First-principles data

[r2SCAN] amorphous Ga-Zn oxide (Ga:Zn = 2:1), Zn atom (bonded to 4 O; 3.03 Å from the defect) at interstitial H (charge +1; as a hydroxyl; nearest metals Zn at 2.3 Å, Ga at 2.4 Å, Ga at 2.9 Å, Zn at 3.0 Å and Ga at 3.1 Å) (remark: not checked against measurements; a learned potential made the glass; includes a lasting rearrangement of the glass; without the cell's charged background, about 0.2 eV higher per unit of positive charge; with the core hole its sign may differ): initial-state chemical shift of the Zn 1s binding energy from its mean in the defect-free film = 0.54 eV, defect-induced initial-state shift in the Zn 1s binding energy of the same atom = -0.04 eV
[r2SCAN] amorphous InZnO_x (In/Zn = 1/1), Zn atom (bonded to 4 O; 2.85 Å from the defect) at an O vacancy with one H 2.3 Å away (charge -1; as H on metal; the missing O was bonded to 1 In and 3 Zn; the metals nearest to the vacant site are In at 1.9 Å, Zn at 2.0 Å, Zn at 2.2 Å, Zn at 2.2 Å and In at 3.0 Å) (remark: not checked against measurements; a learned potential made the glass; it may ionize in a larger cell; metals trap two of the electrons, and in HSE06 such forms are almost never as stable as charge +1; without the cell's charged background, about 0.2 eV higher per unit of positive charge; with the core hole its sign may differ): initial-state chemical shift of the Zn 1s binding energy from its mean in the defect-free film = 0.09 eV, defect-induced initial-state shift in the Zn 1s binding energy of the same atom = 0.00 eV